Crystal & System & Method & Remark & Result \\
\hline
amorphous HfO$_2$ with a surface OH density of 6.7 nm⁻² & Zr atom (in C6H18N3Zr; bonded to 3 N, and to 3 O of the surface) of the adsorbed product of the step O-H* + Zr(NMe2)4 → O-Zr(NMe2)3* + HNMe2, coverage 0.84 per nm² & PBEsol ΔSCF on r2SCAN+rVV10 geometries & not checked against measurements; one small patch, and a learned potential made the glass; the product may have lower forms; less sure for a transition metal in a compound & ΔBE(Zr 3d5/2) relative to Zr bonded to 4 N in gas-phase Zr(NMe2)4 -0.35 eV \\
hydroxylated m-ZrO$_2$($\bar{1}$11) at a bridging OH coverage of 4.5 nm⁻² & surface Zr atom (bonded to 6 O, and to O of the adsorbate; 1.5 Å below the adsorbate-free surface's top heavy atom; one of 2 alike) beside reacted 2,2,6,6-tetramethyl-3,5-heptanedione (enol) (split into C11H19O2 (on Zr) and H (on O)), coverage 0.56 per nm² & HSE06 ΔSCF on r2SCAN+rVV10 geometries & its lab check passed, but had no case like this; other products may be lower; less sure for a transition metal in a compound & ΔE$_B$(Zr 3d5/2) relative to the substrate line 0.03 eV \\
α-cristobalite SiO$_2$ (101) with silanol number α$_{OH}$ = 4.9 nm⁻² (single silanols) & Zr atom (in C9H17N2O3Zr; bonded to 2 N and 5 C, and to O of the surface) of the adsorbed product of the step O-Zr(C5H5)(NMe2)2* + O3 → O-Zr(C5H5)(NMe2)(NMeCH2-OOOH)* (earlier: ZrCp(NMe2)3 binds at O-H and loses NMe2 as HNMe2), coverage 0.61 per nm² & PBEsol ΔSCF on r2SCAN+rVV10 geometries & not checked against measurements; the product may have lower forms; less sure for a transition metal in a compound & ΔBE Zr 3d5/2 vs. isolated ZrCp(NMe2)3 molecule (Zr bonded to 3 N and 5 C) 1.17 eV \\